Q: What does r2SCAN+rVV10 with HSE06 band edges give for the Pt2Si3(0001) (P6_3/mmc)/RbSmS2(10-14) (R-3m) contact (remark: this method failed a lab check: a barrier's change between two metals on one substrate; 4f levels left out)?
A: The Ec − EF at the interface is 0.79 eV and the EF − Ev at the interface is 2.30 eV.

Q: What does r2SCAN+rVV10 with HSE06 band edges give for MoTe2 monolayer contacted by Pb(100) (remark: this method failed a lab check: a barrier's change between two contacts, against spectra)?
A: The Ec − EF at the interface is 0.453 eV and the EF − Ev at the interface is 0.922 eV.